First-principles data

compound  space group  system  functional  remark  result
gas-phase reaction of MoI4 with HN(CH3)2 to form Mo(N(CH3)2)I3 by proton transfer and HI elimination  -  -  transition-state theory with Eckart tunneling on r2SCAN-D4//ωB97X-D3(BJ)  the same calculation in ωB97M-V missed its lab check on rates  log10 of the rate constant in cm³ molecule⁻¹ s⁻¹ (100 °C, high-pressure limit) -16.4; log10 of the rate constant in cm³ molecule⁻¹ s⁻¹ (200 °C, high-pressure limit) -15.8; log10 of the rate constant in cm³ molecule⁻¹ s⁻¹ (300 °C, high-pressure limit) -15.4; log10 of the rate constant in cm³ molecule⁻¹ s⁻¹ (400 °C, high-pressure limit) -15.1
intermediate of the gas-phase oxidative addition IrCp + CH4 → IrH(CH3)Cp  -  triplet, both the breaking and the forming bonds present  PBE0-D3(BJ)//ωB97X-D3(BJ)  not checked against measurements; strong spin-orbit coupling is left out  enthalpy at 298 K relative to the separated reactants -83.0 kJ/mol
N_2O≡Si• dangling bond with added S, near the Si4O5N2/Si(001) interface  -  1.9 angstroms inside the Si4O5N2 (amorphous) from interface 1  HISS  one site in one model; shallow levels aren't counted; a lower structure may be missing  stable charge with the Fermi level at the VBM of Si 0.00 e; stable charge with the Fermi level at the CBM of Si -1 e
amorphous InGaZnO4 (cooled at 3 K/ps)  -  O atom (bonded to 1 Ga and 3 Zn; 4.00 Å from the defect) at an O vacancy (charge 0; the missing O was bonded to 2 In and 2 Zn; nearest metals In at 1.9 Å, In at 1.9 Å, Zn at 2.2 Å, Zn at 2.3 Å and Ga at 3.4 Å)  r²SCAN  such values missed their lab check; a learned potential made the glass  quadrupole coupling C_Q of ¹⁷O 3.06 MHz; field-gradient asymmetry η 0.59
α-cristobalite SiO2(101) with 4.9 single silanols per nm²  -  reaction O-Si(OEt)3* + H2O + H2O → O-Si(OH)(OEt)2* + EtOH + H2O (co-reactant's ligand exchange; following O-H* + Si(OEt)4 → O-Si(OEt)3* + EtOH; the grafted Si is bonded to one O of the surface), 1.63 nm² cell  RPBE//r2SCAN+rVV10  not checked against measurements  co-adsorption energy of both molecules before reaction (negative if bound) -0.59 eV; reaction energy (from the separated reactants to the separated products) -0.18 eV; reaction energy (from the separated reactants to the separated products, at the best site found) -0.16 eV; reaction energy (from the separated reactants to the adsorbed products, before desorption) 0.26 eV; desorption energy of both gaseous products -0.44 eV
HfC  Fm-3m  niobium in an interstitial position  RPBE on r2SCAN geometries  not checked against measurements  solution energy (against bulk Nb) 9.42 eV
bare AlN(10-10)  -  ordered monolayer of the phosphonic acid C6H2F5O3P (R-PO(OH)2 → RPO3H* + H*, R = pentafluorophenyl, H* on a surface anion), 3.24 molecules per nm², 2 per cell  rev-vdW-DF2  not checked against measurements; protons moved, so the layer isn't quite the equation's product  reaction energy per molecule (from the uncoated surface and the gas, negative if favourable) -6.96 eV; reaction energy per area (from the uncoated surface and the gas, negative if favourable) -22.5 eV/nm²
amorphous In-Zn mixed oxide with a molar In-to-Zn ratio of 5:1  -  In atom (bonded to 6 O; to 5 O without the defect; 2.92 Å from the defect) at interstitial H (charge -1; as a hydroxyl; nearest metals In at 2.6 Å, In at 2.6 Å, In at 2.7 Å, Zn at 2.9 Å and In at 2.9 Å)  LAK on r2SCAN geometries  such values missed their lab check, which had only other elements; a learned potential made the glass; it may ionize in a larger cell; metals trap two of the electrons, and in HSE06 such forms are almost never as stable as charge +1; includes a lasting rearrangement of the glass  quadrupole coupling C_Q of ¹¹⁵In -296 MHz
reaction Ir(Cp)* → Ir(cyclo[CCHCHCHCH])* + H* on Ir(100)  -  -  harmonic transition-state theory on rev-vdW-DF2  this method missed its lab check on barriers  log10 of the forward rate constant in s⁻¹ (200 °C) 0.0; log10 of the forward rate constant in s⁻¹ (300 °C) 2.1; log10 of the forward rate constant in s⁻¹ (400 °C) 3.6
pre-reactive complex for the protonolysis reaction Ga(OH)2F + H2O → Ga(OH)3 + HF in the gas phase  -  total electron spin 0  ωB97M-V//ωB97X-D3(BJ)  not checked against measurements  enthalpy at 298 K relative to the separated reactants -78.6 kJ/mol
gaseous Mo(CO)5(PF3)  -  name: pentacarbonyl(trifluorophosphine)molybdenum  G0W0@ωB97X-D3(BJ)//ωB97X-D3(BJ)  not checked against measurements  binding energy of occupied level 7 (counted from the highest, with levels of like energy grouped) 15.9 eV; binding energy of occupied level 8 (counted from the highest, with levels of like energy grouped) 16.1 eV; binding energy of occupied level 9 (counted from the highest, with levels of like energy grouped) 16.2 eV; binding energy of occupied level 10 (counted from the highest, with levels of like energy grouped) 16.4 eV; binding energy of occupied level 11 (counted from the highest, with levels of like energy grouped) 17.5 eV; binding energy of occupied level 12 (counted from the highest, with levels of like energy grouped) 18.6 eV
CHCCHC_ad → 2 CHC_ad on Rh(100)  -  -  rev-vdW-DF2  -  C-C distance in the transition state (breaking bond) 1.91 Å; magnitude of the transition state's imaginary frequency (rigid slab) 314 cm-1; net Bader charge on the adsorbate in the transition state -0.78 e; zero-point correction to the forward barrier -0.08 eV